Y2PdMn3Al4 [P-4m2]
functional: HSE06 hybrid DFT
computed band gap: 0.00 eV

Sc3Ga [Pm-3m]
functional: MACE-MPA-0 (machine-learned potential)
arithmetic mean of the Voigt and Reuss shear moduli: 48.08 GPa
Hill Young's modulus E_H: 116.0 GPa
elastic constant C11: 112.4 GPa
elastic constant C12: 42.46 GPa
elastic constant C44: 59.51 GPa
ν (Hill average): 0.206

KGaTe2 [Cccm]
functional: DFT (PBEsol)
remark: doubtful
direction-averaged hole mass m_h (harmonic mean): 0.831 mₑ

Li3LaAs2 [P-3m1]
functional: DFT (PBEsol)
volume per atom: 18.6 Å³/atom

Na2AlH5 [P4/mmm]
functional: HSE06 hybrid DFT
computed band gap: 2.95 eV

C11H17NO3 [P1], [001] axis strained uniaxially by +0.75%
functional: DD-r2SCANH
computed band gap: 7.77 eV

PbCdSn4S6 [P2/m], under 6 GPa pressure
functional: HSE06 hybrid DFT
computed band gap: 0.00 eV

TaCoS5 [Cmcm]
functional: HSE03
computed band gap: 0.00 eV

CSe2 [Pbcn]
functional: r2SCAN+rVV10
volume per atom: 29.0 Å³/atom

CdGeTeO6 [P-31m], under biaxial strain of -1.5% in the (0001) plane
functional: mBEEF
computed band gap: 0.00 eV

CdMg3S2Te2 [R3m]
functional: SevenNet-0 (machine-learned potential)
arithmetic mean of the Voigt and Reuss shear moduli: 14.46 GPa
Hill Young's modulus E_H: 38.73 GPa
elastic constant C11: 65.78 GPa
elastic constant C12: 31.76 GPa
elastic constant C13: 26.04 GPa
elastic constant C33: 62.37 GPa

PtCu5Al4 [P3m1], under biaxial strain of -3.6% in the (0001) plane
functional: DFT (PBEsol)
E_strained − E_unstrained: 33.62 meV per atom
mean in-plane stress σ_∥ (positive = tensile): -12.23 GPa

TiIr2Al [Fm-3m]
functional: DFT (PBEsol)
N(E) within ~0.2 eV of E_F: 1.234 states/eV per atom
average band velocity magnitude at E_F: 2.091 10⁵ m/s

Cs2Au2SeS5 [C2]
functional: HSE06 hybrid DFT
formation energy: -0.54 eV atom⁻¹

KCaHgSb [P-43m], lattice parameters set to KBaHgSb values
functional: DD-r2SCANH
computed smallest valence-to-conduction band gap at the same k-point: 1.517 eV

Cu4Sn [R-3m]
functional: r2SCAN meta-GGA
volume per atom: 14.6 Å³/atom